Computed values

When the added Al atom (originally bonded to 5 F) carrying 2 OH (the surface has 2 F fewer) on α-AlF3(01-12) with a single AlF3 ad-unit (in-plane supercell area: 1.92 nm2) is calculated with r2SCAN+rVV10, the Bader charge on Al is 2.62 e, the summed ligand Bader charge is -1.67 e, the outward shift of the Al atom is -0.01 Å, the shortest bond length between the Al atom and the surface is 1.87 Å and the residual coordination number of the Al atom to the surface is 2. We ran r2SCAN+rVV10 on the ligand transfer F* + HCOOH → HCOO* + HF, which hands HCOO to a top Al atom (originally bonded to 2 O and 2 F) on amorphous Al2O3 with 7.2 F per nm² (1.11 nm² cell) (remark: one patch of a glass that a learned potential made; the surface is metastable, as it has a lower form) and found that its zero-point energy correction to the pre-reaction adsorption energy is 0.07 eV. We ran r2SCAN on an O vacancy in amorphous In-Zn oxide (In:Zn = 1:3) (153-atom sample no. 1) (remark: a learned potential made the glass; not checked against measurements) and found that its average relative energy across all O sites, each only locally relaxed, with the most stable configuration found as zero, charge +2 is 1.61 eV. When a scandium atom occupying a silicon lattice site adjacent to a fluorine atom occupying a carbon lattice site in 4H-SiC (4H polytype, charge +1, spin 1/2, on the hexagonal site of C and the quasi-cubic site of Si, about Cs symmetry, nucleus: C with 4 Si at 1.85 to 1.91 Å and 1 Sc at 2.94 Å, 1.85 Å from the atom with the most spin) is calculated with DD-PBE0 on HSE06 geometries, the isotropic HFCC for ¹³C is 25.9 MHz, the ¹³C anisotropic hyperfine parameter b (A∥ = a + 2b) is 7.17 MHz and the local spin population from Voronoi analysis is 0.073 electrons. We ran rev-vdW-DF2 on an adatom of Al on free-standing monolayer SnS (puckered) (remark: such values missed their lab check) and found that its E(+1/+2) - E_VBM is -0.34 eV, its E_CBM - E(+1/+2) is 1.85 eV, its absolute (+2/+1) transition level (vacuum level = 0) is -5.13 eV, its E(-1/+1) - E_VBM is 1.31 eV, its E_CBM - E(-1/+1) is 0.20 eV and its absolute (+1/-1) transition level (vacuum level = 0) is -3.48 eV. We ran r2SCAN on the Si_C substitutional defect near the nitrided SiO2/4H-SiC(11-20) interface (at a depth of 2.1 Å in the 4H-SiC from interface 2, site bound to 4 Si) (remark: one site in one model; shallow levels aren't counted) and found that its q (stable for all E_F in the 4H-SiC gap) is 0.00 e. We ran r2SCAN+rVV10 on Fe_6/O-TiN(111) (full O layer on the next N sites) (most favorable adsorption geometry found, cluster unreacted with the surface) (remark: this method missed its lab check; an idealized termination) and found that its energy per atom to break the cluster up completely into isolated adatoms on the surface is 0.36 eV, its formation energy per atom with respect to bulk metal is 1.61 eV, its binding energy per atom relative to free atoms (positive = bound) is 3.28 eV and its energy required to break up into separate 4- and 2-atom clusters on the surface is 1.89 eV. When a surface Si atom (bonded to 3 Si, and to O of the adsorbate; 0.2 Å above the adsorbate-free surface's top heavy atom) beside reacted acetic acid (inserted into a surface Si-Si bond) on unpassivated Si(111) surface in the 2×2 adatom–rest-atom structure (areal coverage of 0.65 per square nanometer) is calculated with r2SCAN on r2SCAN+rVV10 geometries (remark: the real surface's full reconstruction is left out; other products may be lower), the Si Bader charge (ground state) is 0.95 e and the q_Bader(Si) with the core hole (hole charge included) is 0.39 e. When the reaction PH2* → PH* + H* (decomposition of an adsorbed fragment; the group's H moves to a surface Ge atom that is two bonds from its site, and its P atom bonds to a surface Ge atom that is two bonds from its site) at the two atoms of one dimer (Ge-PH2 and Ge-H) on otherwise clean Ge(001)-2x1 strained in plane by +1.5% (2.64 nm² simulation cell) is calculated with rev-vdW-DF2//r2SCAN+rVV10 (remark: not checked against measurements; a state with two lone dangling bonds may have a lower, spin-polarized form), the E_rxn is 0.67 eV. We ran r2SCAN on a Zn atom (bonded to 4 O; 3.78 Å from the defect) at interstitial H (charge -1; as a hydroxyl; nearest metals Zn at 2.5 Å, Zn at 2.6 Å, Zn at 2.6 Å, In at 2.7 Å and In at 2.7 Å) in amorphous In-Zn oxide (In:Zn = 1:2) (remark: not checked against measurements; a learned potential made the glass; it may ionize in a larger cell; metals trap two of the electrons, and in HSE06 such forms are almost never as stable as charge +1; includes a lasting rearrangement of the glass; without the cell's charged background, about 0.2 eV higher per unit of positive charge; with the core hole its sign may differ) and found that its Zn 1s BE shift (initial state only) vs. mean Zn BE of the defect-free film is 0.15 eV and its Zn 1s binding energy shift in the initial-state approximation, relative to the same atom without the defect is 0.10 eV. We ran r2SCAN-D4//ωB97X-D3(BJ) on the gas-phase dissociative ionization e⁻ + Fe(C6H6)(C4H6) → Fe(C6H6)⁺ + 1,3-C4H6 + 2 e⁻ (ligand: butadiene) (remark: not checked against measurements; a structure keeps a stray imaginary mode) and found that its thermochemical reaction threshold ΔE(0 K) is 8.77 eV. We ran harmonic transition-state theory on rev-vdW-DF2 on the decomposition of Si3H8* to SiH3SiHSiH3* + H* over silicon-terminated tetragonal MoSi2(112) with preadsorbed bromine (6.5 atoms/nm²) (periodic surface cell of 1.24 square nanometres) (remark: this method missed its lab check on clean surfaces' barriers; the layer has a lower arrangement that the search missed; the surface itself rearranges; the layer rearranges into a higher form than its reference, and a lower one may exist) and found that its log10 of the reactive uptake coefficient at 300 °C, excluding site blocking by the layer is -12.1. When the transition state of the gas-phase ligand exchange Ni(Me-amd)2 + BH3 → NiH(Me-amd) + BH2N(C(CH3)(NCH3))(CH3) (singlet path, step 2 of 2; Me-amd: N,N'-dimethylacetamidinate) is calculated with ωB97X-D3(BJ) (remark: spin-contaminated), the Ni–N distance (bond broken in the reaction) is 1.92 Å, the Mayer bond order of the Ni–N bond broken in the reaction is 0.50, the B–H distance (bond broken in the reaction) is 2.30 Å, the Mayer bond order of the B–H bond broken in the reaction is 0.13, the d(Ni–H) for the bond formed by the reaction is 1.48 Å and the Mayer bond index of the Ni-H bond that the reaction creates is 0.86. When the first transition state in the aqueous cleavage of the Si-Ge bond of Si(OH)-Ge at a corner of a ten-atom cage cut from silicon and capped with H, as on a (111) face, with Si elsewhere (a cluster model of SiGe) by water (3 further explicit waters, in pure water, direct path with no adduct; at this point: Si-O forms, Si-Ge breaks and H transfer) is calculated with ωB97M-V/SMD//B3LYP-D4, the WBI of the Si–Ge bond to the leaving group is 0.52, the IAO net charge q(Si) of the central atom is 0.89 e, the net atomic charge of the leaving Ge from IAO population analysis is -0.23 e and the Wiberg index for the partially formed Si-O bond is 0.44. When Ge (Fd-3m) substitutionally doped with 1.4×10²¹ cm⁻³ Zn (3.12 at.%) (neutral dopants arranged periodically, fixed undoped r2SCAN cell, without spin-orbit interaction, E_c evaluated at L) is calculated with TASK on r2SCAN geometries (remark: the same calculation in HSE06 missed its lab check; the Fermi level is uncertain), the doping-induced increase in optical bandgap is 1.322 eV. We ran transition-state theory on RPBE on a single Co adatom on 1 ML pseudomorphic Ru/Ta(110) (remark: not checked against measurements; it's partly embedded in the top layer; functionals disagree on its spin; the clean slab's structure differs between functionals; the added element's arrangement is assumed; the prefactor is assumed, and may be tenfold off) and found that its rate constant k_ex(25 °C) per path for exchange with a surface atom is 3100 s⁻¹, its rate constant k_ex(100 °C) per path for exchange with a surface atom is 290000 s⁻¹, its rate constant k_ex(250 °C) per path for exchange with a surface atom is 5.5e+07 s⁻¹ and its rate constant k_ex(400 °C) per path for exchange with a surface atom is 1.1e+09 s⁻¹. When a selenium atom occupying an oxygen lattice site in wurtzite ZnO (most favourable atomic arrangement for each defect charge) is calculated with HSE06 (remark: one charge is only metastable; not checked against measurements), the E(+1/+2) - E_VBM is 0.37 eV, the pressure coefficient of ε(+2/+1) − E_V is -32 meV/GPa and the pressure dependence of the (+2/+1) level depth below E_C, d(E_C − E_T)/dP is 48 meV/GPa. When the aqueous conversion of [Cu(NO3)(OH)(H2O)4] (octahedral, doublet, ligand bound by 1 O) to [Cu(NO3)(OH)(H2O)3] (square pyramidal, doublet, ligand bound by 1 O) (balanced by liquid water; ligand, in any protonation state: nitrate) is calculated with PBE0-D3(BJ)/SMD//B3LYP-D4 with no outer waters (remark: not checked against measurements), the ΔG⦵ at 25 °C is -11.3 kJ mol⁻¹. When V on Ti's site in Ti5Si3 (space group P63/mcm) (the lowest of the inequivalent sites) is calculated with PBEsol on r2SCAN geometries (remark: not checked against measurements), the defect formation energy of dissolved V, chemical potentials fixed by bulk V and bulk Ti is 0.08 eV. We ran PBEsol on the band of the skeletal bend at N bonded to two C and Mo (mixed with the skeletal bend at Mo bonded to three N and O; torsion of CH3 bonded to N; one mode per cell) at the reacting site after the step O-H* + Mo(NMe2)4 → O-Mo(NMe2)3* + HNMe2 on α-cristobalite SiO2(101) with a single-silanol density of 4.9 nm⁻² (slab model with a cell area of 1.6 nm²) (remark: such values missed their lab check in r2SCAN+rVV10; the product may have lower forms; less sure, as it couples to atoms that were held) and found that its ν̃_harm is 296 cm-1. We ran binary-encounter-Bethe (BEB) theory on G0W0 levels//ωB97X-D3(BJ) on gaseous ZrOBr2 (name: dibromooxozirconium) (remark: not checked against measurements) and found that its electron-impact total ionization cross section (TICS) at 100 eV is 13.6 Å², its electron-impact total ionization cross section (TICS) at 200 eV is 10.6 Å², its electron-impact total ionization cross section (TICS) at 500 eV is 6.13 Å² and its electron-impact total ionization cross section (TICS) at 1000 eV is 3.69 Å². When an O atom (bonded to 1 S at 1.67 Å, 1 Al at 2.01 Å and 1 In at 2.06 Å; bonded to the added S; 1.7 Å into the amorphous InGaZnO4 from the interface) at an O vacancy with added S (charge +2; 1.6 Å into the amorphous InGaZnO4 from the interface) in a stack of amorphous Al2O3 film on amorphous InGaZnO4 is calculated with HSE06 (remark: one small model of the interface), the q_O (IAO, ground state) is -0.72 e. We ran ωB97X-D3(BJ) on the addition reaction WOCl4 + HBr → W(OH)BrCl4 in the gas phase and found that its net charge on the W atom in reactant 1 by Hirshfeld partitioning is 0.69 e, its second reactant's reacting H–Br bond length is 1.42 Å and its MBO of the reacting H–Br bond in reactant 2 is 0.99. When Al(N(CH3)2)3F/RuAl(110) (Al/Ru termination) is calculated with optB88-vdW//rev-vdW-DF2 (remark: the same calculation in rev-vdW-DF2 missed its lab check), the formation energy w.r.t. Al(s) + CH4(g) + NH3(g) + HF(g) + H2(g) is 0.30 eV. When Al(CH3)2Cl* → Al(CH3)2* + Cl* on a NiAl(110) slab (Al/Ni-terminated) with a preadsorbed EtCp coverage of 3.0 nm⁻² (periodic surface cell of 1.64 square nanometres) is calculated with optB88-vdW//rev-vdW-DF2 (remark: the same calculation in rev-vdW-DF2 missed its lab check on clean surfaces' barriers; getting through the layer probably has a higher barrier; it binds differently on the clean surface; the clean surface's cell may differ in width), the E_TS(covered) − E_TS(clean), both relative to the gas phase is 1.11 eV. We ran optB88-vdW//rev-vdW-DF2 on C atom adsorbed on Ir(111) at a CO precoverage of 7.8 nm⁻² (periodic surface cell of 1.03 square nanometres) (remark: the same calculation in rev-vdW-DF2 missed its lab check on clean surfaces) and found that its formation energy w.r.t. CH4(g) + H2(g) is 1.90 eV and its change in adsorption energy relative to the clean surface (positive = weaker binding) is 0.44 eV. When one impact of a neutral 25 eV Ar atom on β-Si3N4(0001) with 6.0 NH2 and 6.0 NH per nm², after adding 2.7 HCl per nm² (along the surface normal, aiming point 0.1 Å from the uppermost Si atom, trajectory missing H 4.3 Å above the top by 1.66 Å and N 3.3 Å above the top by 1.73 Å, 0 K slab, depth d > 0 below the host's highest atom, d < 0 above it) is calculated with r2SCAN molecular dynamics (remark: the total energy wasn't well conserved; one trajectory, not a mean), the potential energy change at 37.7 fs is 2.63 eV, the potential energy change at 44.3 fs is 4.29 eV, the potential energy change at 54.4 fs is 8.19 eV, the potential energy change at 71.3 fs is 8.60 eV, the potential energy change at 137.3 fs is 13.65 eV and the potential energy change at 242 fs is 10.89 eV. When a magnesium atom occupying an indium lattice site in ZnInGaO4 (space group R3m, rhombohedral) (single-mode RTA at T = 300 K, ordered approximant, net defect charge -1 e, 1×10²⁶ defects/m³, e-ph scattering omitted) is calculated with PBEsol (partly with r2SCAN force constants) + T-matrix and Boltzmann transport (remark: the same calculation in r2SCAN missed its lab check on dopants that give free carriers; the defect's scattering is probably a little low; the real, disordered material conducts heat much less well), the Λ_ph at 50% cumulative κ_ph is 180 nm. When the bound C–vacancy pair, with the vacancy on the Nb site, in Nb2N (space group P-31m, trigonal) (C with 5 Nb and 2 N neighbors, incl. vacancy formation, μ_C from diamond, μ_Nb from pure Nb) is calculated with RPBE on rescaled r2SCAN geometries (remark: not checked against measurements; a site further from the vacancy may bind it more), the solution energy E_sol excluding zero-point energy is 2.23 eV. We ran ωB97M-V/SMD//B3LYP-D4 on the aqueous-phase hydrolysis of the Si-O linkage by water in the SiH(GeH3)2-OH cluster representing SiGe (associative pathway in pure water, 3 extra explicit H2O) (remark: this method missed its lab check) and found that its overall free-energy barrier ΔG‡ (25 °C, largest climb from the reactants or any earlier minimum) is 90.1 kJ mol⁻¹ and its decadic logarithm of the Eyring–Polanyi rate per bond in s⁻¹ at 25 °C in neat water is -3.0. We ran HSE06-D3(BJ)//r2SCAN+rVV10 on the reaction NH3(g) → NH2* + H* (dissociative adsorption) at the two atoms of one dimer (bare As and bare As) on bare GaAs (001) slab with a c(4×4)β surface reconstruction (the block's central dimer, A_cell = 1.28 nm²) (remark: r2SCAN+rVV10 missed its lab check on barriers; other bonds change too) and found that its energy barrier of the reverse step is 0.56 eV. We ran LAK on r2SCAN geometries on an O atom (bonded to 2 Ga and 1 Zn; 3.13 Å from the defect) at an O vacancy holding one H (charge -1; as H on metal; the missing O was bonded to 2 Ga and 2 Zn; nearest metals Zn at 1.8 Å, Zn at 2.2 Å, Ga at 2.7 Å, Ga at 3.1 Å and Ga at 3.4 Å) in amorphous mixed oxide of indium, gallium and zinc in the atomic proportions 1:3:6 (remark: such values missed their lab check; a learned potential made the glass; it may ionize in a larger cell; metals trap two of the electrons, and in HSE06 such forms are almost never as stable as charge +1) and found that its nuclear quadrupole coupling constant C_Q of ¹⁷O is 4.66 MHz.